DFT results

compound; space group; theory; result
CsLi₂S₄Sn₂Tl; Cm, no. 8; PBEsol; "hole mass (harmonic mean over directions) 0.647 m_e; shear modulus (Hill average) 6.58 GPa; Young's modulus (Hill average) 17.42 GPa; Poisson's ratio (Hill average) 0.323; longitudinal speed of sound in a polycrystal 2.347 km/s"
Sn2OFBr; Cmme; rVV10; hole mass (harmonic mean over directions) 1.577 m_e